Simulation summary

At the DFT-r2SCAN level, neutral antisite Cu on the Pt sublattice in WPt2Cu (P4/mmm) (32-atom host supercell) shows an average outward displacement of the defect's nearest neighbors of -0.036 Å and a largest displacement magnitude among host-lattice atoms of 0.071 Å.
At the DFT-PBEsol level, NbAsTe (C2/m) shows an average DOS within approximately ±0.4 eV of the Fermi level of 0.658 states/eV per atom.